Calculations on Al_Nb in hexagonal Li1 Nb1 O2 (space group P6₃/mmc) (site fraction 1/8) with RS-DDH yield a calculated HOMO-LUMO energy gap ΔEHL of 0.614 eV.
Calculations on trigonal Ag1 Co3 Cu2(11-20) (space group P3m1) (7.7 Å thick film) with DFT-HSE06 (remark: doubtful: the run may have ended in a false, metastable or unconverged electronic or spin state) yield a largest single-site spin moment (m_max) of 2.188 Bohr magnetons.